Calculated properties

Crystal	Symmetry	System	Theory	Remark	Result
a-InGaZnO₄ obtained at a quenching rate of 3 K ps⁻¹	-	O atom (bonded to 3 In and 1 Zn; 2.66 Å from the defect) at an O vacancy holding one H (charge +1; as H on metal; the missing O was bonded to 2 Ga and 1 Zn; nearest metals Ga at 1.8 Å, Ga at 2.0 Å, Zn at 2.7 Å, Zn at 2.9 Å and Zn at 3.2 Å)	DFT (r2SCAN)	such values missed their lab check; a learned potential made the glass	quadrupole coupling C_Q of ¹⁷O -1.46 MHz; field-gradient asymmetry η 0.47
amorphous SiO2 with 4.1 OH per nm²	-	MoO2Cl2 adsorbed on a full inhibitor layer of CF3COOH (bound by CF3COOH + OH* → C2O2F3* + H2O; 3.4 per nm²), less one molecule per cell,, 1.45 nm² cell, gas at 10 Pa	transition-state theory on rev-vdW-DF2//r2SCAN+rVV10	not checked against measurements; one patch of a glass that a learned potential made; the slab has a lower form; with estimated vibrations	log10 of the equilibrium fractional coverage by the intact molecule, ignoring reactions (400 °C) -9.2
hexagonal Ru	P6₃/mmc	freestanding 0.64-nm-thick (0001)-oriented thin film, 3 atomic planes, ordered array of 7.9 F adatoms per nm² on the upper surface	DFT (r2SCAN)	-	density of states at the Fermi level (per atom of the conductor) 0.733 states/(eV atom)
initially adsorbate-free monoclinic HfO₂(-111) after uptake of 6.9 HBr per nm²	-	surface unit cell of 1.31 nm²	r2SCAN+rVV10	a rebuilt layer, which a real surface needn't reach	number of broken back bonds in the cell 6
a single Fe adatom on Si(111), with one H on each top Si atom	-	including any reaction with the surface	r2SCAN+rVV10	this method missed its lab check; it reacts with the surface, and a lower structure may well be missing	binding energy against the free atom (positive if bound) 2.59 eV